Computed values

compound & space group & method & remark & lowest optical phonon at the zone centre (negative if imaginary) [cm⁻¹] \\
\hline
ZrSnSSe3 & Cm & PET-MAD-S 1.6+D3(BJ) (machine-learned potential) & - & 39.81 \\
GaSbP$_{6}$ & R3m, #160 & PBEsol & - & 79.42 \\
Ni2GeSi & Pmn21 & PBEsol & - & 126.4 \\
Ga4AlSb5 & Imm2 & PET-MAD-S 1.6 (machine-learned potential) & - & 46.75 \\
PtNi2Cu2Al5 & P3m1 & SevenNet-l3i5 (machine-learned potential) & - & 46.55 \\
Ta2AsP & Imm2 & PBE & - & 126.4 \\
TiVSi2 & Cmmm & PET-OMat-S (machine-learned potential) & - & 24.34 \\
TaMoN$_{2}$ & P$\bar{3}$m1, #164 & PBEsol & - & 171.2 \\
SnIrO$_{4}$ & I4$_{1}$md, #109 & PBEsol & - & 110.3 \\
Fe$_{2}$CoCu & Pmmm, #47 & PBE & - & 130.1 \\
HfTiGe$_{2}$ & Amm2, #38 & PET-MAD-S 1.6 (machine-learned potential) & - & 54.94 \\
Ga$_{4}$AlN$_{3}$P$_{2}$ & R3m, #160 & PBEsol & - & 61.80 \\
GeSb$_{2}$Se$_{2}$Te$_{2}$ & R3m, #160 & rVV10 & - & 37.67 \\
Hf3CN2 & I4/mmm & PET-OMAD-S (machine-learned potential) & - & 125.5 \\
SnGe$_{2}$SeTe$_{2}$ & P3m1, #156 & PET-MAD-S 1.6 (machine-learned potential) & - & 45.66 \\
WMoSi$_{4}$ & C2/m, #12 & PET-OMAD-S (machine-learned potential) & - & 112.0 \\
PtPd$_{5}$Si$_{3}$ & Amm2, #38 & PET-OMat-S (machine-learned potential) & - & 63.81 \\
In$_{2}$Al$_{3}$As$_{5}$ & Imm2, #44 & PBEsol & - & 45.15 \\
YSc$_{4}$N$_{5}$ & C2/m, #12 & PBE & - & 174.1 \\
Ni$_{2}$CuAl$_{3}$ & Cmmm, #65 & MACE-MPA-0 (machine-learned potential) & - & 58.89 \\
PbSnSTe & R3m, #160 & PBE & doubtful & 25.47 \\
BiSbSe$_{2}$Te & R3m, #160 & PET-OMat-S+D3(BJ) (machine-learned potential) & - & 48.17 \\
In$_{5}$P$_{3}$As$_{2}$ & Imm2, #44 & PET-OMat-S (machine-learned potential) & - & 47.78 \\
TiGaSb & Fdd2, #43 & PET-OMat-S (machine-learned potential) & - & 71.92 \\
Cd$_{4}$ZnS$_{3}$Se$_{2}$ & Imm2, #44 & PBEsol & - & 36.64 \\
WGeSi & I4mm & SevenNet-0 (machine-learned potential) & - & 103.0 \\
C₂GaV & R3m, rhombohedral & PET-OMat-S (machine-learned potential) & - & 137.1 \\
ZnSiN2 & P3m1 & PET-MAD-S 1.6 (machine-learned potential) & - & 180.8 \\
NaLi$_{6}$Sc & R$\bar{3}$m, #166 & PET-OMat-S (machine-learned potential) & - & 76.16 \\
NbW$_{2}$Mo$_{2}$ & Fmm2, #42 & PET-OMat-S (machine-learned potential) & - & 74.53 \\
Fe$_{3}$Co & Immm, #71 & EAM (force field) & - & 107.0 \\
V2MnFe & P4/mmm & PBEsol & - & 179.2 \\